- gaseous AlH(NH2)2, name: diamidohydridoaluminium: binary-encounter-Bethe (BEB) theory on Hartree-Fock orbitals with an ωB97M-V threshold (remark: not checked against measurements) total cross section for ionization by electron impact at 10 eV 0.0696 Å², total cross section for ionization by electron impact at 12 eV 0.430 Å², total cross section for ionization by electron impact at 15 eV 1.45 Å², total cross section for ionization by electron impact at 20 eV 3.34 Å², total cross section for ionization by electron impact at 30 eV 5.98 Å², total cross section for ionization by electron impact at 50 eV 8.06 Å²
- gaseous Rh(CO)2(NO), name: dicarbonyl(nitrosyl)rhodium: binary-encounter-Bethe (BEB) theory on Hartree-Fock orbitals with an ωB97M-V threshold (remark: not checked against measurements; Hartree-Fock's electronic state may differ from DFT's) total cross section for ionization by electron impact at 10 eV 0.179 Å², total cross section for ionization by electron impact at 12 eV 0.696 Å², total cross section for ionization by electron impact at 15 eV 1.81 Å², total cross section for ionization by electron impact at 20 eV 3.63 Å², total cross section for ionization by electron impact at 30 eV 7.46 Å², total cross section for ionization by electron impact at 50 eV 11.2 Å²
- gaseous NbFCl3, name: trichlorofluoroniobium: binary-encounter-Bethe (BEB) theory on Hartree-Fock orbitals with an ωB97M-V threshold (remark: not checked against measurements; Hartree-Fock's electronic state may differ from DFT's) total cross section for ionization by electron impact at 10 eV 0.131 Å², total cross section for ionization by electron impact at 12 eV 0.287 Å², total cross section for ionization by electron impact at 15 eV 1.10 Å², total cross section for ionization by electron impact at 20 eV 4.21 Å², total cross section for ionization by electron impact at 30 eV 8.58 Å², total cross section for ionization by electron impact at 50 eV 12.3 Å²
- gaseous MoCl(CO), name: carbonylchloromolybdenum: binary-encounter-Bethe (BEB) theory on Hartree-Fock orbitals with an ωB97M-V threshold (remark: not checked against measurements; Hartree-Fock's electronic state may differ from DFT's) total cross section for ionization by electron impact at 10 eV 0.203 Å², total cross section for ionization by electron impact at 12 eV 0.782 Å², total cross section for ionization by electron impact at 15 eV 2.39 Å², total cross section for ionization by electron impact at 20 eV 4.72 Å², total cross section for ionization by electron impact at 30 eV 7.91 Å², total cross section for ionization by electron impact at 50 eV 10.4 Å²
- gaseous La(vinyl)Cl2, name: dichloro(vinyl)lanthanum: binary-encounter-Bethe (BEB) theory on Hartree-Fock orbitals with an ωB97M-V threshold (remark: not checked against measurements; Hartree-Fock's electronic state may differ from DFT's) total cross section for ionization by electron impact at 10 eV 0.0673 Å², total cross section for ionization by electron impact at 12 eV 0.575 Å², total cross section for ionization by electron impact at 15 eV 3.10 Å², total cross section for ionization by electron impact at 20 eV 6.92 Å², total cross section for ionization by electron impact at 30 eV 11.7 Å², total cross section for ionization by electron impact at 50 eV 15.6 Å²
- gaseous BiI3, name: bismuth triiodide: binary-encounter-Bethe (BEB) theory on Hartree-Fock orbitals with an ωB97M-V threshold (remark: not checked against measurements) total cross section for ionization by electron impact at 10 eV 0.234 Å², total cross section for ionization by electron impact at 12 eV 2.40 Å², total cross section for ionization by electron impact at 15 eV 6.68 Å², total cross section for ionization by electron impact at 20 eV 11.9 Å², total cross section for ionization by electron impact at 30 eV 17.5 Å², total cross section for ionization by electron impact at 50 eV 20.2 Å²
- gaseous NiBr(NH2), name: amidobromonickel: binary-encounter-Bethe (BEB) theory on Hartree-Fock orbitals with an ωB97M-V threshold (remark: not checked against measurements; its ionization threshold is unsure; Hartree-Fock's electronic state may differ from DFT's) total cross section for ionization by electron impact at 10 eV 0.0211 Å², total cross section for ionization by electron impact at 12 eV 0.478 Å², total cross section for ionization by electron impact at 15 eV 1.88 Å², total cross section for ionization by electron impact at 20 eV 3.98 Å², total cross section for ionization by electron impact at 30 eV 6.69 Å², total cross section for ionization by electron impact at 50 eV 8.87 Å²
- gaseous FeI2(CO)2, name: dicarbonyldiiodoiron: binary-encounter-Bethe (BEB) theory on Hartree-Fock orbitals with an ωB97M-V threshold (remark: not checked against measurements; its ionization threshold is unsure; Hartree-Fock's electronic state may differ from DFT's; a ground state's spin is unsure) total cross section for ionization by electron impact at 10 eV 0.208 Å², total cross section for ionization by electron impact at 12 eV 2.10 Å², total cross section for ionization by electron impact at 15 eV 5.10 Å², total cross section for ionization by electron impact at 20 eV 8.77 Å², total cross section for ionization by electron impact at 30 eV 13.8 Å², total cross section for ionization by electron impact at 50 eV 17.3 Å²
- gaseous NMe2Pr, name: N,N-dimethylpropylamine: binary-encounter-Bethe (BEB) theory on Hartree-Fock orbitals with an ωB97M-V threshold (remark: not checked against measurements) total cross section for ionization by electron impact at 10 eV 0.296 Å², total cross section for ionization by electron impact at 12 eV 0.632 Å², total cross section for ionization by electron impact at 15 eV 1.73 Å², total cross section for ionization by electron impact at 20 eV 5.05 Å², total cross section for ionization by electron impact at 30 eV 10.3 Å², total cross section for ionization by electron impact at 50 eV 14.8 Å²
- gaseous P(OEt)3, name: triethoxyphosphine: binary-encounter-Bethe (BEB) theory on Hartree-Fock orbitals with an ωB97M-V threshold (remark: not checked against measurements) total cross section for ionization by electron impact at 10 eV 0.172 Å², total cross section for ionization by electron impact at 12 eV 0.505 Å², total cross section for ionization by electron impact at 15 eV 1.87 Å², total cross section for ionization by electron impact at 20 eV 6.27 Å², total cross section for ionization by electron impact at 30 eV 13.7 Å², total cross section for ionization by electron impact at 50 eV 20.6 Å²
- gaseous SiH(NiPr2), name: (diisopropylamido)hydridosilicon: binary-encounter-Bethe (BEB) theory on Hartree-Fock orbitals with an ωB97M-V threshold (remark: not checked against measurements) total cross section for ionization by electron impact at 10 eV 0.596 Å², total cross section for ionization by electron impact at 12 eV 1.43 Å², total cross section for ionization by electron impact at 15 eV 3.25 Å², total cross section for ionization by electron impact at 20 eV 7.93 Å², total cross section for ionization by electron impact at 30 eV 14.8 Å², total cross section for ionization by electron impact at 50 eV 20.4 Å²
- gaseous SnCl2(thf), name: dichloro(tetrahydrofuran)tin: binary-encounter-Bethe (BEB) theory on Hartree-Fock orbitals with an ωB97M-V threshold (remark: not checked against measurements) total cross section for ionization by electron impact at 10 eV 0.214 Å², total cross section for ionization by electron impact at 12 eV 0.811 Å², total cross section for ionization by electron impact at 15 eV 3.15 Å², total cross section for ionization by electron impact at 20 eV 7.78 Å², total cross section for ionization by electron impact at 30 eV 14.4 Å², total cross section for ionization by electron impact at 50 eV 19.9 Å²
- gaseous SeCl(SMe), name: chloro(methanethiolato)selenium: binary-encounter-Bethe (BEB) theory on Hartree-Fock orbitals with an ωB97M-V threshold (remark: not checked against measurements) total cross section for ionization by electron impact at 10 eV 0.212 Å², total cross section for ionization by electron impact at 12 eV 0.937 Å², total cross section for ionization by electron impact at 15 eV 2.59 Å², total cross section for ionization by electron impact at 20 eV 5.81 Å², total cross section for ionization by electron impact at 30 eV 10.0 Å², total cross section for ionization by electron impact at 50 eV 13.1 Å²
- gaseous Se(SH)2, name: bis(sulfanyl)selenium: binary-encounter-Bethe (BEB) theory on Hartree-Fock orbitals with an ωB97M-V threshold (remark: not checked against measurements) total cross section for ionization by electron impact at 10 eV 0.133 Å², total cross section for ionization by electron impact at 12 eV 1.11 Å², total cross section for ionization by electron impact at 15 eV 2.88 Å², total cross section for ionization by electron impact at 20 eV 5.92 Å², total cross section for ionization by electron impact at 30 eV 9.50 Å², total cross section for ionization by electron impact at 50 eV 11.9 Å²
- gaseous ReI2, name: rhenium diiodide: binary-encounter-Bethe (BEB) theory on Hartree-Fock orbitals with an ωB97M-V threshold (remark: not checked against measurements; Hartree-Fock's electronic state may differ from DFT's) total cross section for ionization by electron impact at 10 eV 0.317 Å², total cross section for ionization by electron impact at 12 eV 1.81 Å², total cross section for ionization by electron impact at 15 eV 4.73 Å², total cross section for ionization by electron impact at 20 eV 8.73 Å², total cross section for ionization by electron impact at 30 eV 13.0 Å², total cross section for ionization by electron impact at 50 eV 15.4 Å²
- gaseous AlCl(OH), name: chloro(hydroxo)aluminium: binary-encounter-Bethe (BEB) theory on Hartree-Fock orbitals with an ωB97M-V threshold (remark: not checked against measurements) total cross section for ionization by electron impact at 10 eV 0.237 Å², total cross section for ionization by electron impact at 12 eV 0.519 Å², total cross section for ionization by electron impact at 15 eV 1.37 Å², total cross section for ionization by electron impact at 20 eV 3.21 Å², total cross section for ionization by electron impact at 30 eV 5.60 Å², total cross section for ionization by electron impact at 50 eV 7.42 Å²
- gaseous Ge(OMe)3, name: trimethoxogermanium: binary-encounter-Bethe (BEB) theory on Hartree-Fock orbitals with an ωB97M-V threshold (remark: not checked against measurements) total cross section for ionization by electron impact at 10 eV 0.158 Å², total cross section for ionization by electron impact at 12 eV 0.347 Å², total cross section for ionization by electron impact at 15 eV 1.43 Å², total cross section for ionization by electron impact at 20 eV 4.26 Å², total cross section for ionization by electron impact at 30 eV 9.28 Å², total cross section for ionization by electron impact at 50 eV 13.9 Å²
- gaseous AuMe(PF3), name: methyl(trifluorophosphine)gold: binary-encounter-Bethe (BEB) theory on Hartree-Fock orbitals with an ωB97M-V threshold (remark: not checked against measurements; Hartree-Fock's electronic state may differ from DFT's) total cross section for ionization by electron impact at 10 eV 0.0937 Å², total cross section for ionization by electron impact at 12 eV 0.424 Å², total cross section for ionization by electron impact at 15 eV 1.45 Å², total cross section for ionization by electron impact at 20 eV 3.72 Å², total cross section for ionization by electron impact at 30 eV 7.72 Å², total cross section for ionization by electron impact at 50 eV 11.6 Å²
- gaseous Se(SiMe3)2, name: bis(trimethylsilyl)selenium: binary-encounter-Bethe (BEB) theory on Hartree-Fock orbitals with an ωB97M-V threshold (remark: not checked against measurements) total cross section for ionization by electron impact at 10 eV 0.539 Å², total cross section for ionization by electron impact at 12 eV 1.56 Å², total cross section for ionization by electron impact at 15 eV 4.26 Å², total cross section for ionization by electron impact at 20 eV 11.0 Å², total cross section for ionization by electron impact at 30 eV 20.1 Å², total cross section for ionization by electron impact at 50 eV 27.0 Å²
- gaseous SiMe(NH2), name: amido(methyl)silicon: binary-encounter-Bethe (BEB) theory on Hartree-Fock orbitals with an ωB97M-V threshold (remark: not checked against measurements) total cross section for ionization by electron impact at 10 eV 0.487 Å², total cross section for ionization by electron impact at 12 eV 1.07 Å², total cross section for ionization by electron impact at 15 eV 2.14 Å², total cross section for ionization by electron impact at 20 eV 4.17 Å², total cross section for ionization by electron impact at 30 eV 6.93 Å², total cross section for ionization by electron impact at 50 eV 8.92 Å²
- gaseous NiH(acac), name: (acetylacetonato)hydridonickel: binary-encounter-Bethe (BEB) theory on Hartree-Fock orbitals with an ωB97M-V threshold (remark: not checked against measurements; its ionization threshold is unsure; Hartree-Fock's electronic state may differ from DFT's) total cross section for ionization by electron impact at 10 eV 0.192 Å², total cross section for ionization by electron impact at 12 eV 0.741 Å², total cross section for ionization by electron impact at 15 eV 1.86 Å², total cross section for ionization by electron impact at 20 eV 4.74 Å², total cross section for ionization by electron impact at 30 eV 9.61 Å², total cross section for ionization by electron impact at 50 eV 14.3 Å²
- gaseous RuH(PF3)3, name: hydridotris(trifluorophosphine)ruthenium: binary-encounter-Bethe (BEB) theory on Hartree-Fock orbitals with an ωB97M-V threshold (remark: not checked against measurements; Hartree-Fock's electronic state may differ from DFT's) total cross section for ionization by electron impact at 10 eV 0.146 Å², total cross section for ionization by electron impact at 12 eV 0.354 Å², total cross section for ionization by electron impact at 15 eV 1.30 Å², total cross section for ionization by electron impact at 20 eV 3.34 Å², total cross section for ionization by electron impact at 30 eV 9.04 Å², total cross section for ionization by electron impact at 50 eV 15.5 Å²
- gaseous Ru(allyl)Cl(CO)2, name: (allyl)dicarbonylchlororuthenium: binary-encounter-Bethe (BEB) theory on Hartree-Fock orbitals with an ωB97M-V threshold (remark: not checked against measurements; Hartree-Fock's electronic state may differ from DFT's) total cross section for ionization by electron impact at 10 eV 0.185 Å², total cross section for ionization by electron impact at 12 eV 0.884 Å², total cross section for ionization by electron impact at 15 eV 2.80 Å², total cross section for ionization by electron impact at 20 eV 6.47 Å², total cross section for ionization by electron impact at 30 eV 12.7 Å², total cross section for ionization by electron impact at 50 eV 18.3 Å²
- gaseous MoCl2(OH), name: dichloro(hydroxo)molybdenum: binary-encounter-Bethe (BEB) theory on Hartree-Fock orbitals with an ωB97M-V threshold (remark: not checked against measurements; Hartree-Fock's electronic state may differ from DFT's) total cross section for ionization by electron impact at 10 eV 0.0628 Å², total cross section for ionization by electron impact at 12 eV 0.241 Å², total cross section for ionization by electron impact at 15 eV 1.37 Å², total cross section for ionization by electron impact at 20 eV 4.21 Å², total cross section for ionization by electron impact at 30 eV 8.03 Å², total cross section for ionization by electron impact at 50 eV 11.2 Å²